Calculated properties

Calculations on a 5-layer stack of MoS2 in AbA CaC BcB CaC AbA stacking (stacking sequence read from the bottom up, capital letters denote anions) with LDA (remark: not checked against measurements) yield an a (fixed at the monolayer value) of 3.120 angstrom, an electrostatic potential offset between vacuum plateaus (top minus bottom) of 0.0 mV and an out-of-plane polarization P_2D (positive upward) of 0.000 pC/m.

With optB86b-vdW, we obtain for a 5-layer stack of WS2 in AbA BcB CbC BaB AbA stacking (stacking sequence read from the bottom up, capital letters denote anions) (remark: not checked against measurements) an a (fixed at the monolayer value) of 3.168 angstrom, a layer-layer binding energy per vdW interface of 25.26 meV/Å², an electrostatic potential offset between vacuum plateaus (top minus bottom) of -115.2 mV and an out-of-plane polarization P_2D (positive upward) of -1.020 pC/m.